Boltzmann transport at a constant relaxation time (r2SCAN's bands fitted to HSE06's, with spin-orbit coupling) predicts that HfMoTe2Se2 [P-3m1] (temperature: 300, bands: hse06, doping: 20) has a Seebeck coefficient at 300 K and an electron concentration of 10²⁰ cm⁻³ in the constant relaxation time approximation of -130 μV/K, a conductivity effective mass at an electron concentration of 10²⁰ cm⁻³ and 300 K of 0.48 m₀, a Nv*K* for electrons (n = 10²⁰ cm⁻³, T = 300 K) of 3.9, a (S²σ)_max for electron doping (CRTA, τ = 10 fs, T = 300 K) of 10.6 μW/(cm K²), a (S²σ)_max for electron doping along the highest-PF axis (CRTA, τ = 10 fs, T = 300 K) of 15.9 μW/(cm K²) and an n-type PF_best/PF_worst at 300 K and the optimal doping for the best axis of 1000. Boltzmann transport at a constant relaxation time (r2SCAN's bands fitted to HSE06's, with spin-orbit coupling) predicts that cubic AuAt [F-43m, #216] has a Seebeck coefficient at 300 K and an electron concentration of 10²⁰ cm⁻³ in the constant relaxation time approximation of -45 μV/K, a p-type conductivity mass at 300 K and a doping level of 10²⁰ cm⁻³ of 0.44 m₀, a CRTA Seebeck coefficient α at a p-type carrier density of 10²⁰ cm⁻³ and 300 K of 69 μV/K, an n-type PF_best/PF_worst at 300 K and the optimal doping for the best axis of 1.0, a peak σS² along the most favourable axis relative to σS² along the least favourable axis at equal p-type doping (300 K) of 1.0 and a Nv*K* for electrons (n = 10²⁰ cm⁻³, T = 300 K) of 1.0. a constant relaxation time in r2SCAN with spin-orbit coupling predicts that CsCuPSe3 [P21/c] (temperature: 300, doping: 20) has a Seebeck coefficient at 300 K and an electron concentration of 10²⁰ cm⁻³ in the constant relaxation time approximation of -146 μV/K and a CRTA Seebeck coefficient α at a p-type carrier density of 10²⁰ cm⁻³ and 300 K of 201 μV/K. Boltzmann transport at a constant relaxation time (r2SCAN's bands fitted to HSE06's, with spin-orbit coupling) gives cubic inverse perovskite Sr3SiO (temperature: 300, bands: hse06, doping: 20) a Seebeck coefficient at 300 K and an electron concentration of 10²⁰ cm⁻³ in the constant relaxation time approximation of -47 μV/K, a conductivity effective mass at an electron concentration of 10²⁰ cm⁻³ and 300 K of 0.23 m₀, a Nv*K* for electrons (n = 10²⁰ cm⁻³, T = 300 K) of 1.8, a (S²σ)_max for electron doping (CRTA, τ = 10 fs, T = 300 K) of 3.9 μW/(cm K²), a (S²σ)_max for electron doping along the highest-PF axis (CRTA, τ = 10 fs, T = 300 K) of 3.9 μW/(cm K²) and an n-type PF_best/PF_worst at 300 K and the optimal doping for the best axis of 1.0. Boltzmann transport at a constant relaxation time (r2SCAN's bands fitted to HSE06's, with spin-orbit coupling) predicts that SrSnSb2 [I-42d] (temperature: 300, bands: hse06, doping: 20) has a Seebeck coefficient at 300 K and an electron concentration of 10²⁰ cm⁻³ in the constant relaxation time approximation of -121 μV/K, a conductivity effective mass at an electron concentration of 10²⁰ cm⁻³ and 300 K of 0.53 m₀, a Nv*K* for electrons (n = 10²⁰ cm⁻³, T = 300 K) of 2.5, a (S²σ)_max for electron doping (CRTA, τ = 10 fs, T = 300 K) of 7.9 μW/(cm K²), a (S²σ)_max for electron doping along the highest-PF axis (CRTA, τ = 10 fs, T = 300 K) of 7.9 μW/(cm K²) and an n-type PF_best/PF_worst at 300 K and the optimal doping for the best axis of 1.0.